DFT results

When monoclinic Mg3TiSe5 in P2_1/m is calculated with r2SCAN+rVV10, the E_form is -1.38 eV atom⁻¹.
We ran r2SCAN+rVV10 on Cu2CSe3 in C2 and found that its E_form is -0.05 eV atom⁻¹.
We ran r2SCAN+U on cubic Ni6PtO8 in Fm-3m and found that its maximum magnetic moment on an individual atom is 1.67 Bohr magnetons, its magnetisation μ0M is 0.00 T and its magnetic energy difference ΔE = E_other − EFM (lowest-energy other order) is -97.4 meV per magnetic atom.
When tetragonal RuSiO4 in I4_1md is calculated with r²SCAN, the magnetic moment is 0.00 μB per atom.
When monoclinic Mn2Au2O5 in P2_1/m is calculated with r2SCAN+U, the magnetic moment is 0.00 μB per atom.
When tetragonal vanadium(IV) oxide in P4/mnc is calculated with r2SCAN+U, the E_form is -2.44 eV atom⁻¹. Experiment gives V2O4 (P21/c) a formation enthalpy of -342 kcal/mol, or -2.47 eV/atom (298 K).
We ran r²SCAN on tetragonal MnFeGa2 in P4/mmm and found that its volume per atom is 13.5 Å³/atom.
When orthorhombic Ni3CrTh8Si2O14 in Amm2 is calculated with r²SCAN, the density ρ is 9.44 g/cm3, the energy relative to competing phases is 71 meV per atom, the E_coh per atom is 7.31 eV atom⁻¹ and the electronic density of states at the Fermi level N(EF) is 0.12 per eV per atom.